Calculated properties

compound	symmetry	case	functional	remark	result
SiH3(NMe2) adsorbed on hydroxylated rutile SnO2(110), with 4.7 terminal OH and 4.7 bridging OH per nm²	-	associative (non-dissociative) adsorption at 0.78 nm⁻²	r2SCAN+rVV10	-	smallest H-acceptor separation among surface-donated O-H···N hydrogen bonds 1.45 Å; largest Si-N bond length change, adsorbed minus free molecule 0.052 Å; largest C-N bond length change, adsorbed minus free molecule 0.027 Å
α-cristobalite SiO2(101) with 4.9 single silanols per nm²	-	etch step (*O)2SiCl2 + HF(g) → (*O)SiCl2F + *OH (HF breaking the Si-O back bond; once the site has reacted with 1 HCl), 1.63 nm² cell	HSE06-D3(BJ)//r2SCAN+rVV10 with a ωB97M-V cluster correction	r2SCAN+rVV10 missed its lab check on barriers	E_act (adsorbed reactants → TS) 1.73 eV; TS energy relative to isolated reactants 1.13 eV; backward activation energy E_a,b 1.13 eV
t-BaTiO3(001) (space group P4mm) between TiC(001) electrodes in short circuit	-	16 cation planes thick, ending in TiO2 below and BaO above, rock-salt TiC strained to fit the film, abrupt single-domain model	TASK on r2SCAN+rVV10 geometries	not checked against measurements; the electrode is strained by up to 8.2%; sensitive to the k-mesh; carriers spilled into the film in r2SCAN+rVV10, so barriers and fields reflect a pinned band edge, not the interface; such voltages were far off in lab checks, mostly with the wrong sign	built-in potential difference at zero D field (electron SBH, top minus bottom) -0.24 V
La-doped rutile TiO2 with 2 La replacing Ti and 1 O vacancy per 8 formula units	-	lowest-energy configuration found, (101) film epitaxially strained to SnO2, space group P1, ideal rutile axes, single domain at 0 K and constant strain	LDA	the same calculation in r2SCAN+rVV10 missed its lab check; the rutile cell is probably only metastable; the rutile cell is partly reconstructed; for one orientation of the dopants; r2SCAN+rVV10 missed a lab check of how strain shifts anatase's soft mode; undoped rutile TiO2 comes out much too soft	out-of-plane induced polarization at 1 MV/cm (softer sense) 2.29 μC/cm²; ESD (1 MV/cm, field normal to film, softer sense) 1.14 J/cm³
gaseous HfCpBr	-	name: bromo(cyclopentadienyl)hafnium	ωB97X-D3(BJ)	a ground state's spin is unsure	ZPVE 2.303 eV
amorphous InGaZnO4 with 6.9 OH per nm²	-	reaction O-H* + Ti(NMe2)4 → O-Ti(NMe2)3* + HNMe2 (first ligand exchange), 1.16 nm² cell	RPBE//r2SCAN+rVV10	r2SCAN+rVV10 missed its lab check on barriers; a barrierless path may exist; one patch of a glass that a learned potential made; other bonds change too	activation energy relative to the initial point of the path 0.03 eV; E_TS relative to separated reactants 0.44 eV; barrier for the back reaction of the adsorbed products 0.53 eV; maximum uphill energy along the full pathway through desorption, from any state to any later one 0.44 eV
4H-SiC	P63mc	interstitial O next to interstitial O, 4H polytype, charge +1, spin 1/2, about Cs symmetry, nucleus: C with 4 Si at 1.86 to 1.93 Å, 2.93 Å from the atom with the most spin	HSE06	this charge is never the stable one	isotropic ¹³C hyperfine coupling constant 13.2 MHz; dipolar ¹³C hyperfine coupling constant T (A∥ = a_iso + 2T) 2.48 MHz; net unpaired spin inside the atomic Voronoi polyhedron 0.023 electrons; integrated s spin density inside the atomic PAW sphere 0.002 electrons; p-projected spin magnetization within the atom's PAW sphere 0.010 electrons
MoP	P-6m2	Al migration by the vacancy mechanism, on Mo's site, paired with a vacancy of Mo	PBEsol on r2SCAN geometries	the same calculation in r2SCAN missed its lab check; a structure wasn't relaxed in its final electronic state; a saddle isn't fully relaxed	activation energy of diffusion at a fixed vacancy concentration 3.81 eV
a-InGaZnO (In:Ga:Zn = 1:4:1)	-	O atom (bonded to 2 Ga and 1 Zn; 2.87 Å from the defect) at an O vacancy holding one H (charge +1; as H on metal; the missing O was bonded to 3 Ga; nearest metals Ga at 1.8 Å, Ga at 2.3 Å, Ga at 2.8 Å, Ga at 3.0 Å and Ga at 3.1 Å)	LAK on r2SCAN geometries	such values missed their lab check; a learned potential made the glass	¹⁷O NMR quadrupolar coupling parameter C_Q 5.46 MHz
beta-Si3N4	P63/m	Zr on Si's site	DD-RSH-CAM	this charge state isn't settled	nearest-neighbour Zr–N distance, charge state +1 1.97 Å; distance of the Zr atom from the lattice site, charge +1 0.15 Å; nearest-neighbour Zr–N distance, charge state 0 1.99 Å; distance of the Zr atom from the lattice site, charge 0 0.15 Å; nearest-neighbour Zr–N distance, charge state -1 2.01 Å; distance of the Zr atom from the lattice site, charge -1 0.30 Å
CsCl-type RhAl(110)/3.2 O atoms per nm²/CsCl-type RhAl(110) junction	-	stacking from bottom to top, close-packed rows parallel	r2SCAN + Landauer transport	this method missed its lab check on sharp joins of pure metals; an idealized interface	AR 3.44 fΩ m²; average reflection probability R 58.8 %; Landauer–Büttiker conductance per unit area 0.1708 ×10¹⁵ S/m²
HfO2 in the polar orthorhombic Pca2_1 phase	-	(111) film, ε_xx = ε_yy = +2%	LDA	not checked against measurements	mean strain-clamped static permittivity, electronic plus ionic 23.1; out-of-plane static dielectric constant at fixed strain 21.6; mean electronic dielectric constant 5.15; ε_a at fixed strain (static, long axis) 20.3; low-frequency dielectric constant along [010], clamped cell 25.8; static dielectric constant parallel to the polarization axis c at constant strain 23.2
HCl/Si(100) at a coverage of 1.7 HCl per nm², starting from the clean p(2×2) buckled-dimer surface	-	cell area 1.18 nm²	r2SCAN+rVV10	from a provisional projection	⟨ICOHP⟩ of intact Si–Si back bonds, before modification, surface Si sites taking up 1 added Cl -5.59 eV; mean ICOHP of the intact Si–Si back bonds after modification, for surface Si bonded to 1 added Cl -5.30 eV
an O dangling bond (backed by two Hf) with added H near the interface of amorphous HfO2 on monolayer WSe2	-	1.5 Å into the amorphous HfO2 from interface 1	r2SCAN+rVV10	one site in one model; a lower structure may be missing; not checked against measurements	passivation reaction energy (negative if exothermic) exchanging atoms with H2 molecules (Fermi level at mid-gap of monolayer WSe2) -0.63 eV
gas-phase reaction HfCp2Cl2 + Si(O)(OSiH3)2 → Hf(OSi(OSiH3)2(cyclo[CHCHCHCHCH]))CpCl2	-	second reactant: a molecular model of a silanone, which is an Si=O; surface modeled: silica	transition-state theory with Eckart tunneling on PBE0-D3(BJ)//ωB97X-D3(BJ)	not checked against measurements	log₁₀ of the rate coefficient in cm³ molecule⁻¹ s⁻¹ at 100 °C in the high-pressure limit -21.5; log₁₀ of the rate coefficient in cm³ molecule⁻¹ s⁻¹ at 200 °C in the high-pressure limit -20.5; log₁₀ of the rate coefficient in cm³ molecule⁻¹ s⁻¹ at 300 °C in the high-pressure limit -19.7; log₁₀ of the rate coefficient in cm³ molecule⁻¹ s⁻¹ at 400 °C in the high-pressure limit -19.2
dissociative electron ionisation of an isolated ScHCl2 molecule into ScHCl⁺, atomic chlorine and 2 outgoing electrons	-	-	ωB97M-V//ωB97X-D3(BJ)	not checked against measurements	thermochemical onset at 0 K 12.11 eV